crystal  system  theory  remark  result
a free-standing (010) film of 4 cation layers cut from polar orthorhombic (Pca21) ZrO2  polar axis c, with 2 H2O taken up on each face per 27 Å² cell  LDA on r²SCAN+rVV10 geometries  the same calculation in r2SCAN+rVV10 missed its lab check; it may have no barrier to the lower form; only metastable  surface formation energy (mean of both faces, relative to the crystal and free H2O at 0 K) -0.5 J m-2; energy of adsorption on the initially bare film, per H2O (negative when energetically favoured) -1.980 eV
free-standing (112) slab of tetragonal (P42/nmc) Hf0.5Zr0.5O2 with 8 cation layers  indexed using lattice parameters 3.6, 3.6 and 5.2 Å, Hf planes alternating with Zr planes, 3 O-to-NH exchange(s) per 37 Å² on each of the two surfaces  r²SCAN+rVV10  not checked against measurements  surface formation energy (mean of both faces, relative to the crystal and free NH3 and H2O at 0 K) 3.1 J m-2; energy with respect to the bulk monoclinic (P21/c) phase and isolated NH3 and H2O molecules at 0 K 979.5 meV per cation; relative energy of the parent bulk polymorph, referenced to bulk monoclinic P21/c 94.9 meV per cation